First-principles data

LiB₂AsO₆ in R-3 was studied in DFT (r2SCAN), where its B–O nearest-neighbor distance equals 1.38 angstrom, its As–O nearest-neighbor distance equals 1.83 angstrom and its Li–O nearest-neighbor distance equals 2.18 angstrom.
Within DFT (r2SCAN), Pd₅Al₆ intermetallic in Immm is found to have a Pd–Al nearest-neighbor distance of 2.57 angstrom.
Within DFT (r2SCAN), Fe₂Pt₃Zn intermetallic in P4/mmm is found to have a Fe–Pt nearest-neighbor distance of 2.67 angstrom and a Pt–Zn nearest-neighbor distance of 2.67 angstrom.
Ti₃PdPt₂In₂Al in Amm2 was studied in DFT (r2SCAN), where its Pd–Al nearest-neighbor distance equals 2.51 angstrom, its Pt–Al nearest-neighbor distance equals 2.61 angstrom, its Pd–In nearest-neighbor distance equals 2.70 angstrom and its Ti–Pt nearest-neighbor distance equals 2.75 angstrom.
Within DFT (r2SCAN), Ca2RhZn6 in P-3m1 is found to have a Rh–Zn nearest-neighbor distance of 2.58 angstrom and a Ca–Zn nearest-neighbor distance of 3.03 angstrom.
gold indium telluride (AuIn₂Te) in R-3m was studied in r2SCAN+rVV10, where its Au–In nearest-neighbor distance equals 2.83 angstrom and its In–Te nearest-neighbor distance equals 3.09 angstrom.
Within DFT (r2SCAN), Ba₂PdZn₅ intermetallic in Cmcm is found to have a first-neighbor distance r(Zn–Zn) of 2.55 angstrom, a Pd–Zn nearest-neighbor distance of 2.62 angstrom, a Ba–Pd nearest-neighbor distance of 3.26 angstrom and a Ba–Zn nearest-neighbor distance of 3.29 angstrom.
Rb2AuIBr6 in P21/c was studied in r2SCAN+rVV10, where its Au–Br nearest-neighbor distance equals 2.45 angstrom, its I–Br nearest-neighbor distance equals 2.73 angstrom and its Rb–Br nearest-neighbor distance equals 3.48 angstrom.
sodium thallide (NaTl) in P6₃/mmc was studied in DFT (r2SCAN), where its first-neighbor distance r(Tl–Tl) equals 2.98 angstrom and its Na–Tl nearest-neighbor distance equals 3.39 angstrom.
Within r2SCAN+rVV10, Cs2MnSiSe4 in Fddd is found to have a Si–Se nearest-neighbor distance of 2.29 angstrom, a Mn–Se nearest-neighbor distance of 2.51 angstrom and a Cs–Se nearest-neighbor distance of 3.63 angstrom.
Within r2SCAN+rVV10, barium lanthanum telluride (BaLa₄Te₅) in C2/m is found to have a La–Te nearest-neighbor distance of 3.21 angstrom and a Ba–Te nearest-neighbor distance of 3.36 angstrom.
Within DFT (r2SCAN), yttrium gold antimonide (YAuSb) in P6₃/mmc is found to have an Au–Sb nearest-neighbor distance of 2.78 angstrom, an Y–Au nearest-neighbor distance of 2.98 angstrom and an Y–Sb nearest-neighbor distance of 3.16 angstrom.
Within DFT (r2SCAN), Zr5Si3S in P63/mcm is found to have a Zr–S nearest-neighbor distance of 2.57 angstrom and a Zr–Si nearest-neighbor distance of 2.74 angstrom.
Pt₂PdIn intermetallic in P2₁/m was studied in DFT (r2SCAN), where its Pd–In nearest-neighbor distance equals 2.73 angstrom and its first-neighbor distance r(Pt–Pt) equals 2.77 angstrom.
Ba6AsTe2Br3 in C2/m was studied in r2SCAN+rVV10, where its Ba–As nearest-neighbor distance equals 3.22 angstrom, its Ba–Br nearest-neighbor distance equals 3.36 angstrom and its Ba–Te nearest-neighbor distance equals 3.40 angstrom.
Within DFT (r2SCAN), Pm₂P₃N₇ in C2/c is found to have a P–N nearest-neighbor distance of 1.58 angstrom and a Pm–N nearest-neighbor distance of 2.41 angstrom.
Within DFT (r2SCAN), MgCoCu intermetallic in Imma is found to have a first-neighbor distance r(Co–Co) of 2.39 angstrom, a Co–Cu nearest-neighbor distance of 2.44 angstrom and a Mg–Co nearest-neighbor distance of 2.82 angstrom.
Ca₂PdGa₇ intermetallic in P-4m2 was studied in DFT (r2SCAN), where its first-neighbor distance r(Ga–Ga) equals 2.48 angstrom, its Pd–Ga nearest-neighbor distance equals 2.55 angstrom and its Ca–Ga nearest-neighbor distance equals 3.21 angstrom.
Within DFT (r2SCAN), Ti6NbZn in P4/mmm is found to have a first-neighbor distance r(Ti–Ti) of 2.81 angstrom, a Ti–Zn nearest-neighbor distance of 2.81 angstrom and a Ti–Nb nearest-neighbor distance of 2.82 angstrom.
Within r2SCAN+rVV10, Na3Ce3PuS8 in R-3m is found to have a Pu–S nearest-neighbor distance of 2.75 angstrom, a Ce–S nearest-neighbor distance of 2.82 angstrom and a Na–S nearest-neighbor distance of 2.93 angstrom.
potassium silver tin bromide (KAg₂SnBr₈) in P-1 was studied in r2SCAN+rVV10, where its Ag–Br nearest-neighbor distance equals 2.55 angstrom, its Sn–Br nearest-neighbor distance equals 2.59 angstrom and its K–Br nearest-neighbor distance equals 3.23 angstrom.
Within DFT (r2SCAN), AgAsSeS in Pm is found to have an As–S nearest-neighbor distance of 2.19 angstrom, an As–Se nearest-neighbor distance of 2.53 angstrom and an Ag–Se nearest-neighbor distance of 2.67 angstrom.
Within r2SCAN+U+rVV10, thallium manganese iron chloride (TlMnFe₂Cl₈) in P1 is found to have a Fe–Cl nearest-neighbor distance of 2.18 angstrom, a Mn–Cl nearest-neighbor distance of 2.44 angstrom and a Tl–Cl nearest-neighbor distance of 3.07 angstrom.
Within DFT (r2SCAN), Ca₂MgAg₄Al₃ intermetallic in P-4m2 is found to have an Ag–Al nearest-neighbor distance of 2.54 angstrom, a Mg–Ag nearest-neighbor distance of 2.70 angstrom and a Ca–Al nearest-neighbor distance of 3.36 angstrom.